r2SCAN run on θ-CuAl2 with W substituted on Al sites at the (112)[1-10] symmetric tilt grain boundary, substituting on the most open Al site, one solute atom per 0.83 nm² (remark: not checked against measurements) finished: E_seg vs. substitutional solute in bulk CuAl2 (E_seg < 0: segregation favored) = -0.08 eV